{"compound": "β-Si3N4(0001) (6.0 NH2/nm², 6.0 NH/nm²)", "system": "surface N atom (bonded to 2 H and Si, and to Ta of the adsorbate; donating 2 H bonds to N; level with the adsorbate-free surface's top heavy atom) beside intact adsorbed TaF5, adsorbed at an areal density of 0.67/nm²", "method": "HSE06 ΔSCF on r2SCAN+rVV10 geometries", "remark": "its lab check passed, but had no case like this", "binding energy Eb of the nitrogen 1s level with respect to the vacuum level of the surface without adsorbates (calibrated to one measured line) [eV]": 403.03, "N 1s binding energy shift relative to the substrate peak [eV]": 2.60}